{"compound": "Cu", "space_group": "Fm-3m", "system": "Ti-B pair (Ti on Cu's site and interstitial B), 108-site supercell, 4.09 Å apart, sharing 1 host neighbour, B beside 6 Cu", "method": "r²SCAN", "shortest B-Cu distance [Å]": 1.92}